S₂O₅F₂ (P4̄2₁c, #114), (101) slab; r2SCAN+rVV10; surface energy 0.1 J/m2
orthorhombic Cu₈GeS₆, (001) slab; r2SCAN (remark: may be polar); surface energy 0.3 J/m2
BeAl₂SiN₄ (Pmn2₁, #31), (110) slab; r2SCAN; surface energy 2.1 J/m2
La2IrGa (Amm2), (001) surface; r2SCAN; surface energy 0.7 J/m2
Hf7TiO16 (P1), (010) surface; r2SCAN+rVV10; surface energy 1.6 J/m2
La₃Rh₂B₂N₃ (I4/mmm, #139), (001) slab; r2SCAN; surface energy 0.9 J/m2
Tl24SrZn7Cl40 (I-4m2), (112) surface; r2SCAN (remark: perhaps lowered by a distortion); surface energy 0.1 J/m2
Ba₄Fe₄O₁₁ (P1, #1), (101) slab; r2SCAN; surface energy 0.9 J/m2